MoO2I2* dissociation to MoO2I* + I* on C/Mo(110) with 8.9 C atoms/nm², in-plane cell area 1.12 nm² | rev-vdW-DF2 (remark: this method missed its lab check on clean surfaces' barriers; the surface itself rearranges; the layer rearranges into a higher form than its reference, and a lower one may exist; it may split as it lands; the layer has a lower arrangement that the search missed; may include a further rebuilding of the surface) | activation barrier from the adsorbed reactant 0.25 eV
reaction Ru(tmm)(CO)3* → Ru(tmm)(CO)2* + CO* on Ru(0001) precovered with 5.0 O per nm², 1.59 nm² cell, tmm: trimethylenemethane | rev-vdW-DF2 (remark: this method missed its lab check on clean surfaces' barriers) | activation barrier from the adsorbed reactant 0.12 eV | energy of the transition state relative to the gas-phase reactant -2.45 eV